Calculated properties

Cu2SiS2Se [Imm2] / GGA-PBEsol / bulk modulus 87 GPa
CoNi3 [Imm2] / MEAM (force field) / bulk modulus 203 GPa
TiTaMo2 [Cmcm] / EAM (force field) / bulk modulus 200 GPa
Cs4CrSe3S [Cm] / PET-OMat-S (machine-learned potential) / bulk modulus 12 GPa
TaNb4Si3 [I4/mcm] / PET-OMat-S (machine-learned potential) / bulk modulus 185 GPa
Sc2SbAsS6 [Pm] / HSE06+D3(BJ) / bulk modulus 44 GPa
Hf2Au8Zn [Immm] / GGA-PBEsol / bulk modulus 161 GPa
RbAlS2 [C2] / GGA-PBEsol / bulk modulus 16 GPa
LaIn2BiSe4 [P2/m] / GGA-PBEsol / bulk modulus 39 GPa
SrAgIn [P-62m] / PET-OMAD-S (machine-learned potential) / bulk modulus 43 GPa
HfZrIr4 [F-43m] / r²SCAN / bulk modulus 270 GPa
Al2SeSTe [Cc] / r²SCAN / bulk modulus 29 GPa
TaMoN2 [P2] / r²SCAN / bulk modulus 359 GPa
Nb5Cr4Fe [P4/mmm] / GGA-PBEsol / bulk modulus 222 GPa
TiMo2 [I4/mmm] / MACE-MPA-0 (machine-learned potential) / bulk modulus 224 GPa
CdBiSb [P3m1] / PET-OMat-S (machine-learned potential) / bulk modulus 28 GPa